Computed values

orthorhombic O$_{4}$TiW [P2$_{1}$2$_{1}$2] by LDA (remark: doubtful: the average over energy may be far from the value at the Fermi level itself, and can even change the other way) → electronic density of states near the Fermi level (within about 0.4 eV) 0.582 states/eV per atom
orthorhombic GaIr$_{3}$Si$_{4}$Y$_{2}$ [C222], Sn$_\text{Si}$ (site 3 of 3), sublattice concentration 1/12 by r2SCAN → ΔE$_{sub}$ 0.75 eV
monoclinic CsInP$_{2}$Zn(010) surface [C2/m], t$_{film}$ = 6.2 Å by r2SCAN → CBM depth below vacuum 3.56 eV
monoclinic Ag$_{2}$Al$_{3}$La$_{2}$ [C2/m], Si$_\text{Al}$ (5-fold site), sublattice concentration 1/12 by PBEsol → electronic density of states near the Fermi level (within about 0.4 eV) 0.620 states/eV per atom
orthorhombic Al$_{2}$As$_{3}$Ga$_{2}$P [Pmm2], Te$_\text{As}$ (site 1 of 2), sublattice concentration 1/12 by HSE06 → computed widest DOS gap near the Fermi level E$_{F}$ 1.694 eV, computed energy gap between occupied and unoccupied states 0.000 eV
Cd4HgS4Te [Cm] by PET-MAD-S 1.6 (machine-learned potential) → mean atomic volume 27.2 Å³ per atom
W2S3Se [P1], Te substituting for S (site 2 of 3), 1 in 18 by HSE06+D3(BJ) → ΔE$_{sub}$ 1.53 eV
rhombohedral Au$_{3}$Ca$_{4}$Rh [R-3m] by r²SCAN+D3(BJ)+SOC → electronic density of states near the Fermi level (within about 0.2 eV) 0.503 states/eV per atom
AlB2-type yttrium diboride [P6/mmm], Rh$_\text{Y}$, sublattice concentration 1/8 by PBEsol → electronic density of states near the Fermi level (within about 0.4 eV) 0.269 states/eV per atom
trigonal As$_{2}$Na$_{2}$Th [P-3m1] by r2SCAN → computed band gap 1.62 eV
rhombohedral Au$_{2}$Bi$_{2}$InSb [R3m] by PET-OMat-S (machine-learned potential) → elastic stiffness constant C$_{11}$ 68.09 GPa, elastic stiffness constant C$_{12}$ 59.32 GPa, elastic stiffness constant C$_{13}$ 62.70 GPa, elastic stiffness constant C$_{33}$ 69.68 GPa, elastic stiffness constant C$_{44}$ 9.09 GPa
cubic BiCu$_{6}$O$_{8}$ [Fm-3m], O$_\text{i}^{0}$, relative to the pure elements, supercell of 30 atoms by r2SCAN → energy of formation 0.66 eV
KTlPb2Br6 [R3], S substituting for Br (site 1 of 2), 1 in 18 by r2SCAN → total magnetization of the cell 1 μB, maximum site-projected spin moment 0.384 μB
cubic AlMnPtRh [F-43m] by PET-OMat-S (machine-learned potential) (remark: doubtful: the cell is unstable against strain in DFT) → G$_{VRH}$ 32.63 GPa, VRH Young's modulus 92.25 GPa, elastic stiffness constant C$_{11}$ 179.4 GPa, elastic stiffness constant C$_{12}$ 177.2 GPa, elastic stiffness constant C$_{44}$ 103.6 GPa, Poisson's ratio from the Hill-averaged bulk and shear moduli 0.414
trigonal ordered MoS$_{0.5}$Te$_{1.5}$ [P3m1], V$_\text{Te}^{0}$ (site 4 of 6), relative to the pure elements, supercell of 36 atoms by r2SCAN (remark: doubtful: it includes the strain energy of another functional's geometry) → energy of formation 2.26 eV
trigonal CoFe$_{2}$Ni$_{3}$(11-20) surface [P-3m1], t$_{film}$ = 3.7 Å by PBEsol → surface energy 2.68 J m⁻²
LaZrSbO6 [P312], (11-20) surface, 8.1 Å film by HSE06 → computed band gap 4.29 eV
trigonal Nb$_{2}$Ru$_{3}$Ti(10-10) surface [P-3m1], t$_{film}$ = 11.4 Å by HISS (remark: doubtful: it includes the strain energy of another functional's geometry) → surface energy 2.63 J m⁻²
tetragonal Br$_{2}$C$_{4}$Cs$_{2}$N$_{4}$NiPd [I4/mmm] by PBEsol → bulk elastic modulus 36 GPa
monoclinic NbSe$_{8}$TaY$_{2}$ [C2] by MACE-MPA-0 (machine-learned potential) → mean atomic volume 25.3 Å³ per atom
tetragonal Ga$_{2}$Mo$_{2}$Ti [P4/mbm] by PBEsol → lowest zone-centre optic mode frequency (negative when imaginary) 86.85 cm⁻¹
triclinic Co$_{2}$Ni$_{5}$Rh$_{4}$ [P-1] by MACE-MPA-0 (machine-learned potential) → bulk elastic modulus 225 GPa
rhombohedral Br$_{3}$GeIn [R-3] by r2SCAN → computed band gap 1.72 eV
hexagonal Ga$_{3}$Hf$_{3}$Sb$_{3}$Ti$_{7}$ [P-62m], Sb$_\text{i}^{0}$, relative to the pure elements, supercell of 32 atoms by optB86b-vdW (remark: doubtful: it includes the strain energy of another functional's geometry) → energy of formation -0.05 eV